Simulation summary

HSE06 gives a N_O center in LiNbO3-type lithium metatantalate (remark: an unsure finite-size correction; the host's gap is unsure; not checked against measurements) a transition level ε(+5/+4) measured from the VBM of 1.70 eV and a transition level ε(+5/+4) measured down from the CBM of 3.78 eV.

RPBE//rev-vdW-DF2 gives the reaction NH3* → NH2* + H* on Mo(110) precovered with 1.7 PhEt per nm² (1.75 nm² cell, PhEt: ethylbenzene) (remark: the search may have missed a lower arrangement of the layer) an E_TS − E_IS, with the adsorbed reactant as initial state of 0.78 eV and a reverse reaction barrier with respect to separately adsorbed products of 1.51 eV.